{"compound": "surface reaction Al(Me-amd)Cl₂(ads) → Al(Me-amd)Cl(ads) + Cl(ads) on IrAl(110) with Al/Ir termination", "system": "Me-amd: N,N'-dimethylacetamidinate", "method": "harmonic transition-state theory on r²SCAN+rVV10//rev-vdW-DF2", "remark": "the same calculation in rev-vdW-DF2 missed its lab check on barriers", "log10(k_1/s⁻¹), forward step, T = 200 °C": 10.4, "log10(k_1/s⁻¹), forward step, T = 300 °C": 11.0, "log10(k_1/s⁻¹), forward step, T = 400 °C": 11.4, "common logarithm of the rate constant of the back reaction in s⁻¹ per site, at 300 °C and unit coverages": 10.5, "log10 of the reactive sticking coefficient at 300 °C": 0.0}